DFT results

WC predicts that cubic PbCsCl$_{3}$ (space group Pm$\bar{3}$m, No. 221) (+2% uniaxial strain parallel to [110]) has a calculated smallest valence-to-conduction band gap at the same k-point of 1.847 eV.

DFT (LDA) gives AlSc$_{3}$Zn$_{2}$O$_{8}$ (space group R$\bar{3}$m, No. 166) a calculated smallest valence-to-conduction band gap at the same k-point of 3.125 eV.

evGW0@r2SCAN predicts that LiC$_{2}$Se$_{2}$ (space group C2/m, No. 12) has a calculated smallest valence-to-conduction band gap at the same k-point of 2.022 eV.

DFT-r2SCAN predicts that PbBaGe$_{2}$O$_{6}$ (space group Fm$\bar{3}$m, No. 225) (same cell size and shape as SrPbGe$_{2}$O$_{6}$) has a calculated smallest valence-to-conduction band gap at the same k-point of 0.732 eV.

DFT-r2SCAN predicts that SnGeO$_{4}$ (space group I$\bar{4}$m2, No. 119) has a calculated smallest valence-to-conduction band gap at the same k-point of 2.700 eV.

DD-RSH-CAM gives AsFI2 (space group Cm, no. 8) a calculated smallest valence-to-conduction band gap at the same k-point of 3.085 eV.

HSE06+D3(BJ) predicts that C$_{22}$H$_{14}$N$_{2}$ (space group P2$_{1}$/c, No. 14) has a calculated smallest valence-to-conduction band gap at the same k-point of 2.879 eV.

DFT-r2SCAN gives tetragonal Pb$_{3}$O$_{4}$ (+2% biaxial strain parallel to (100)) a calculated smallest valence-to-conduction band gap at the same k-point of 1.510 eV.